Compound, Case, Method, Remark, Isotropic ²⁵Mg hyperfine coupling a [MHz], Axial ²⁵Mg hyperfine coupling b (A∥ = a + 2b) [MHz]
MgO, "N dopant on an O site adjacent to a N dopant on an O site, charge -1, spin 1/2, about D2h symmetry, nucleus: Mg with 5 O at 2.11 to 2.13 Å and 1 N at 2.12 Å, 2.12 Å from the atom with the most spin, mean of 4 alike", r2SCAN on HSE06 geometries, the isotropic part lacks core polarization, -2.80, -0.83